| compound | system | theory | remark | result |
|---|---|---|---|---|
| conversion of H2O and Si(OH)3(CH2OH) to CH3OH and Si(OH)4 in an aqueous medium | 1 M undissociated species in pure water, implicit solvent only | ωB97M-V/C-PCM//B3LYP-D4 | checked against only a few measurements | reaction Gibbs energy Δ_rG at 25 °C -124.0 kJ/mol |
| conversion of H2O and Ge(OH)3(OGeH3) to GeH3(OH) and Ge(OH)4 in an aqueous medium | 1 M undissociated species in pure water, implicit solvent only | ωB97M-V/SMD//B3LYP-D4 | checked against only a few measurements | reaction Gibbs energy Δ_rG at 25 °C -1.4 kJ/mol; electronic energy of reaction 11.5 kJ/mol |
| conversion of HF and SiHF(OH)2 to SiF2(OH)2 and H2 in an aqueous medium | 1 M undissociated species in pure water, implicit solvent only | ωB97M-V/SMD//B3LYP-D4 | checked against only a few measurements; the continuum hydrates HF too weakly | reaction Gibbs energy Δ_rG at 25 °C -115.5 kJ/mol; electronic energy of reaction -111.8 kJ/mol |
| conversion of H2O and Ge(OH)3(SnH3) to Ge(OH)4 and SnH4 in an aqueous medium | 1 M undissociated species in pure water, implicit solvent only | DLPNO-CCSD(T)/CBS//B3LYP-D4 plus ωB97M-V/SMD solvation | checked against only a few measurements | reaction Gibbs energy Δ_rG at 25 °C 7.1 kJ/mol |
| the aqueous reaction HF + SiH(OH)(GeH3)2 → SiHF(OH)(GeH3) + GeH4 | undissociated molecules at 1 mol/L in pure water, no explicit solvent | ωB97M-V/C-PCM//B3LYP-D4 | checked against only a few measurements | reaction Gibbs energy Δ_rG at 25 °C -130.0 kJ/mol |
| aqueous reaction C2H10O3Si3 (SMILES C[Si]1(C)O[SiH2]O[SiH2]O1) + HF → SiF(CH3)2(OSiH2OSiH2OH) | 1 M undissociated species in pure water, implicit solvent only | DLPNO-CCSD(T)/CBS//B3LYP-D4 plus ωB97M-V/SMD solvation | checked against only a few measurements; the continuum hydrates HF too weakly | reaction Gibbs energy Δ_rG at 25 °C -20.1 kJ/mol |
| reaction CH3COOH + Si(NH2)4 → Si(NH2)3(OC(O)(CH3)) + NH3 in aqueous solution | 1 M undissociated species in pure water, implicit solvent only | ωB97M-V/C-PCM//B3LYP-D4 | checked against only a few measurements | reaction Gibbs energy Δ_rG at 25 °C -40.1 kJ/mol |
| reaction HCl + Sc(OH)2(NHSc(OH)2(H2O))(H2O) → Sc(OH)2(NH2)(H2O) + ScCl(OH)2(H2O) in water | 1 M undissociated species in pure water, implicit solvent only | DLPNO-CCSD(T)/CBS//B3LYP-D4 plus ωB97M-V/SMD solvation | checked against only a few measurements | reaction Gibbs energy Δ_rG at 25 °C -119.0 kJ/mol |